DFT results

crystal; case; theory; remark; shift in As 3d5/2 core ionisation energy (binding energy plus adsorbate-free surface work function) relative to arsenic attached to 3 H in AsH₃ gas [eV]; arsenic 3d5/2 chemical shift (initial-state part, relative to arsenic bonded to 3 H in AsH₃ vapour, after adding the work function of the surface without adsorbates) [eV]; final-state (FS) term of the As 3d5/2 CLS (ref. As bound to 3 H in AsH₃ gas, adsorbate-free surface WF added) [eV]
distorted, bare (100) slab of cubic TaN; As atom (bonded to 3 H, and to Ta of the surface) of intact adsorbed AsH3, surface coverage 0.65 nm⁻²; r²SCAN ΔSCF on r²SCAN+rVV10 geometries; "not checked against measurements; the thin slab distorts; the surface is metastable, as it has a lower form; the slab is probably too thin, so it may be 0.4 eV off; at best metastable, as a reacted form is lower"; -1.94; 1.27; -3.21